First-principles data

near-interface H interstitial in HfO$_2$/Si(001), 7.9 Å into the Si from interface 2, the lower (001) face of Si against HfO2, bonded to 2 Si at charge +1, bonded to 1 Si at charge -1
functional: HISS
remark: one site in one model; a metastable level in HSE06; its depth differs with its charge; the same calculation in HSE06 missed its lab check
(+1/0) charge transition level above the Si VBM: 1.19 eV

near-interface H interstitial in Si$_4$O$_5$N$_2$/Si(001), 0.5 Å into the amorphous Si4O5N2 from interface 1, bonded to 1 Si at charge +1, bonded to 1 Si at charge -1, Fermi level at the VBM of Si, against H2 molecules
functional: HISS
remark: one site in one model; includes a wider rearrangement of the stack; not converged with the cell's size; not checked against measurements
E^f (q = -1): 1.04 eV

single Ti adatom on D022-Al$_3$Ti(101) with Al termination, most stable termination, unreconstructed
functional: RPBE
remark: not checked against measurements; its lowest form is Ti on Al's site plus Al adatom; uses lower magnetic states in which it wasn't relaxed
effective energy of formation at 300 °C with respect to the bulk stoichiometric crystal: 1.31 eV

SnF4(001), reaction Sn* + 4 F* + 4 Sn(acac)2(g) → Sn vacancy + Sn(acac)4(g) + 4 SnF(acac)(g) at a top Sn atom (originally bonded to 6 F), 1.65 nm² cell
functional: HSE06-D3(BJ)//r2SCAN+rVV10
remark: r2SCAN+rVV10 missed its lab check on which materials etch
overall energy of reaction per atom etched: 3.61 eV

an O vacancy with added H near the interface of amorphous HfO2 on amorphous In2O3, 0.0 Å into the amorphous HfO2 from interface 1
functional: HISS
remark: one site in one model; a lower structure may be missing; the passivant doesn't stay bonded at the defect; includes a wider rearrangement of the stack; its depth differs with its charge; not checked against measurements
passivation energy with respect to molecular H$_2$ for E$_F$ at midgap of amorphous In$_2$O$_3$ (exothermic < 0): -2.77 eV

hydroxylated monoclinic HfO$_2$($\bar{1}$11) with 2.3 terminal and 2.3 bridging OH/nm², reaction Mo(CO)6 → Mo(CO)5* + CO (neutral ligand's displacement), 1.31 nm² surface cell
functional: transition-state theory on r2SCAN+rVV10
remark: not checked against measurements; a more strongly bound state lies off this path; the barrier may be largely the molecule's release from another site
common logarithm of the rate constant in s⁻¹ for the adsorbed reactant to cross the barrier at 100 °C: -2.6
common logarithm of the rate constant in s⁻¹ for the adsorbed reactant to cross the barrier at 200 °C: 0.6
common logarithm of the rate constant in s⁻¹ for the adsorbed reactant to cross the barrier at 300 °C: 2.8
common logarithm of the rate constant in s⁻¹ for the adsorbed reactant to cross the barrier at 400 °C: 4.3

Hf(NEtMe)4 adsorbed on α-cristobalite SiO2(101) with 4.9 single silanols per nm², coverage 0.61 per nm², reacted: HfC12H34N4 (with H2 from the surface, on O)
functional: HSE06-D3//r2SCAN+rVV10
remark: the same calculation in r2SCAN+rVV10 missed its lab check; other products may be lower
energy change on reactive adsorption of the gas-phase molecule (negative if exothermic): -2.96 eV

clean W(110), MoCl5 adsorbed on a full inhibitor layer of methanesulfonic acid (bound by MeSO3H → CH3SO3* + ½ H2; 6.1 per nm²), less one molecule per cell,, 1.48 nm² supercell
functional: r2SCAN+rVV10
closest Mo···O contact, Mo of the molecule to O of an inhibitor: 2.33 Å
h(Mo) of the precursor above the uppermost heavy atom of the unperturbed layer: 2.1 Å
net QTAIM (Bader) charge of the adsorbed species: -0.86 e

clean Ru(0001), reaction HfCp(NMe2)3 → Hf(C5H5)(NMe2)2* + NMe2* (HfCp(NMe2)3 = (cyclopentadienyl)tris(dimethylamido)hafnium) at a full inhibitor layer of CF3COOH (bound by CF3COOH → C2O2F3* + ½ H2; 6.3 per nm²), less one molecule per cell,, 1.57 nm² supercell
functional: optB88-vdW//r2SCAN+rVV10
remark: not checked against measurements; an unconfirmed saddle; the inhibitors move aside, over an unknown barrier
E$_{TS}$ relative to the separated reactants: 0.96 eV
ΔE$_{TS}$ = E$_{TS}$(with inhibitor) − E$_{TS}$(without inhibitor), best site on each surface: 2.66 eV

Co(CH$_2$CHCH)(CO)$_3$ adsorbed on (100)-oriented, Co/Si-terminated CoSi after prior adsorption of 3.8 CO per nm², surface cell area 1.56 nm²
functional: rev-vdW-DF2
d$_{max}$(C-O) within the adsorbate: 1.18 Å

metal–ferroelectric–metal stack (P4mm BaTiO$_3$ (001) film, RhAl (001) electrodes with Rh termination, short-circuited), 16 cation planes thick, ending in TiO2 below and BaO above, CsCl-type RhAl strained to fit the film, abrupt single-domain model, polarized toward the top interface, reached by spontaneous reversal from the opposite polarity
functional: RPBE on r2SCAN+rVV10 geometries
remark: not checked against measurements; the electrode is strained by up to 5.7%; a band edge may be pinned at the Fermi level
E$_z$ in the film (+z along the out-of-plane polarization): 0.6 MV/cm

Mo (space group Im-3m), Al-Al pair (Al on Mo's site), 108-site supercell, 4.46 Å apart, on lattice sites 4.46 Å apart, sharing 2 host neighbours
functional: RPBE on rescaled r2SCAN geometries
remark: the same calculation in r2SCAN missed its lab check on indium's pairs in Cu and Ag; may not be converged with the k-mesh
E$_b$ (positive if bound): -0.042 eV

polar orthorhombic (Pca21) ZrO2 with Ti on 9.38% of the cation sites, stress-free, one quasi-random Zr29Ti3O64 cell, uniform polarization reversal through the tetragonal structure
functional: r²SCAN
remark: not checked against measurements
polarization switching barrier: 32.7 meV per formula unit
ΔE(reversed − initial), same dopant site occupancy: 6.2 meV per formula unit
spontaneous polarization P$_s$ (half the switched charge along c): 46.0 μC cm⁻²

diamond-cubic germanium, titanium on a lattice site (Ti$_\text{Ge}$), total magnetization (μB): 1 for q = -1, 2 for q = -2, metastable minimum for q = -1
functional: DD-r2SCAN + one-dimensional multiphonon theory with HSE06 coupling
remark: it has rearranged away from the named sites; a lower state was found; one charge would lose its carrier to a band; this level is far from its measurements; from an extrapolated curve; such values missed their lab check badly, and real capture can be far faster
direct non-radiative multiphonon capture cross-section for electrons at 300 K, defect initially in charge state -1: 2e-18 cm²

Si(SiH$_3$)⁺ formation via neutral loss of SiH$_3$ from Si(SiH$_3$)$_2$⁺ in the gas phase
functional: ωB97M-V//ωB97X-D3(BJ)
remark: not checked against measurements
E$_{diss}$ at 0 K: 2.38 eV

As-substituted 2H-MoSe$_2$ (P63/mmc, 2.08% of Se replaced, N_As = 6.7×10²⁰ cm⁻³), layered bulk, neutral dopants in a periodic supercell, undoped r2SCAN+rVV10 lattice parameters, without SOC
functional: LAK on r2SCAN+rVV10 geometries
remark: the same calculation in HSE06 missed its lab check
theoretical carrier-induced bandgap shift at matched hole density (undoped host, uniform neutralising background): 0.002 eV

bimolecular gas-phase addition step N$_2$H$_4$ + MoO$_2$Br$_2$ → MoO(NH$_2$NH)(OH)Br$_2$
functional: CCSD(T)//ωB97X-D3(BJ)
remark: not checked against measurements; its basis overbinds saddles with such heavy atoms, so the barrier is probably too low
ΔH‡(298 K) relative to separated reactants on the singlet surface: 60.1 kJ mol⁻¹

hydrogenated amorphous silicon nitride (SiN:H) with 20% H (modelled as Si44N62H26), reaction Si-H + H2O → Si-OH + H2 of one molecule with one Si-H bond, at one 1.48 Å bond picked for a low product, with the attacked Si bonded to 1 H and 3 N, and the leaving H to 1 Si, with the molecule beside it, before it reacts
functional: r2SCAN+rVV10
remark: the glass is a bond-switching model
net atomic charge on the attacked Si (Bader): 3.00 e
partial charge (Bader) on the leaving H: -0.67 e
q$_{Bader}$(O of the molecule): -1.25 e
net Bader charge on the transferring H: 0.62 e

fourth transition state in the aqueous cleavage of the Si-N bond of Si(NH2)(OH)2-NH2 (a cluster model of silicon nitride) by acid hydrolysis with H3O⁺, 3 further explicit waters, etchant at 1 mol/L, associative path; at this point: Si-N breaks
functional: ωB97M-V/SMD//B3LYP-D4
Si-N Wiberg bond order (bond to the leaving group): 0.10
net atomic charge of the silicon centre from intrinsic atomic orbitals: 1.92 e
leaving-nitrogen IAO charge: -0.84 e

an isolated pair of neutral Mn and Bi atoms, lowest electronic state found, relative to the separate atoms
functional: scalar-relativistic PBE0
remark: not checked against measurements
interatomic potential energy U(r) at r = 0.8 Å: 484.9 eV
interatomic potential energy U(r) at r = 0.9 Å: 305.1 eV

dissociative ionization of gas-phase VOBr$_3$ by electron impact to give VBr$_3$⁺ + O + 2e⁻
functional: B2GP-PLYP-D3(BJ)//ωB97X-D3(BJ)
remark: not checked against measurements
thermochemical threshold at 0 K: 15.07 eV

gas-phase dissociation AlCpMe2⁺ → AlMe2⁺ + Cp
functional: ωB97M-V//ωB97X-D3(BJ)
remark: not checked against measurements
E$_{diss}$ at 0 K: 1.52 eV

gas-phase dissociation SnCl3(OEt)⁺ → SnCl3 + OEt⁺ (rearranged)
functional: ωB97M-V//ωB97X-D3(BJ)
remark: not checked against measurements; the ion is at best metastable
E$_{diss}$ at 0 K: -0.48 eV

Sr-substituted wurtzite Zn$_{0.67}$Mg$_{0.33}$O (8.33% cation-site substitution), fully relaxed, single Zn$_{28}$Mg$_{16}$Sr$_4$O$_{48}$ SQS
functional: PBEsol
remark: not checked against measurements
static dielectric constant perpendicular to c at fixed strain: 8.27
static dielectric tensor component ε$_{33}$ at fixed strain: 9.58

the gas-phase reaction VCl4 + NH3 → VCl3(NH2) + HCl
functional: transition-state theory on ωB97M(2)//PBE0-D3(BJ)
remark: not checked against measurements; the barrier from the reactants' complex may be much higher
base-10 logarithm of the per-molecule reaction rate in s⁻¹ at 200 °C and p(co-reactant) = 100 Pa: -5.8
base-10 logarithm of the per-molecule reaction rate in s⁻¹ at 300 °C and p(co-reactant) = 100 Pa: -4.2
base-10 logarithm of the per-molecule reaction rate in s⁻¹ at 400 °C and p(co-reactant) = 100 Pa: -3.1

fcc cobalt, gold on a lattice site (Au$_\text{Co}$)
functional: PBEsol
on-site magnetic moment of the solute: 0.1 Bohr magnetons
defect-induced magnetic moment change ΔM: -2.0 Bohr magnetons

amorphous MoO3 with 4.1 OH per nm² (a model of molybdenum's native oxide), carrying the product of O-H* + MoO2Cl2 → O-MoO2Cl* + HCl, reaction MoO2Cl* + H2 → (MoO2Cl·H2)* (with its H-H bond parted), 1.46 nm² cell, gas at 10 Pa
functional: transition-state theory on r2SCAN+rVV10
remark: not checked against measurements; a structure isn't fully relaxed; one patch of a glass that a learned potential made; the path was followed in a higher electronic state; the precursor's own reaction is doubtful; with estimated vibrations
log10 of the net rate per site in s⁻¹ at 150 °C, for this reaction in the absence of competing ones: -17.3
log10 of the net rate per site in s⁻¹ at 250 °C, for this reaction in the absence of competing ones: -13.5
log10 of the net rate per site in s⁻¹ at 350 °C, for this reaction in the absence of competing ones: -10.9
log10 of the net rate per site in s⁻¹ at 450 °C, for this reaction in the absence of competing ones: -9.1

perovskite polymorph of GdScO$_3$, pseudomorphic (001) layer, equibiaxial strain -1%, crystal symmetry P21/m, pseudocubic axis convention a ≤ b
functional: PBEsol on r2SCAN+rVV10 geometries
remark: not checked against measurements
average Born effective charge of O along the a axis: -2.72 e
average O Born charge Z* parallel to b: -2.49 e
mean O Born charge Z* parallel to the c axis: -2.70 e

zinc- and hafnium-codoped wurtzite Al$_{0.67}$Sc$_{0.33}$N, with 4.17% and 4.17% of cation sites occupied, respectively, fully relaxed, single Al$_{28}$Sc$_{16}$Hf$_2$Zn$_2$N$_{48}$ SQS
functional: HSE06
remark: this method missed its lab check
theoretical band-gap energy (counting any defect levels): 4.1 eV

In$_2$O$_3$ with an amorphous structure, O atom (bonded to 3 In at 2.03 to 2.13 Å) (the 3rd highest in coupling of 3 such), undefected host, quenched structure no. 4
functional: r²SCAN
remark: such values missed their lab check; a learned potential made the glass
¹⁷O QCC (C_Q): 3.66 MHz
quadrupolar asymmetry: 0.31

hydrogen interstitial close to the amorphous Al$_2$O$_3$/amorphous InGaZnO$_4$ interface, depth of 0.4 Å in amorphous InGaZnO$_4$ from interface 2, 1 O neighbor(s) in charge state +1, 1 In neighbor(s) in charge state -1, E$_F$ = E$_{VBM}$ of a-InGaZnO$_4$, referenced to molecular H$_2$
functional: r²SCAN
remark: one site in one model; its depth differs with its charge; not checked against measurements
E^f (q = -1): 2.74 eV

CuAl (space group C2/m), Ni on Al's site, the 4i Al site whose nearest neighbor is Cu at 2.43 Å, cell with β = 125°
functional: RPBE
remark: not checked against measurements
formation energy relative to the most stable Ni site in the extreme Cu-rich limit, where a native defect has zero formation energy: 1.07 eV
formation energy relative to the most stable Ni site in the extreme Al-rich limit, where a native defect has zero formation energy: 1.87 eV
E$_f$ − E$_f$,min for Ni sites at mid-range chemical potentials: 1.47 eV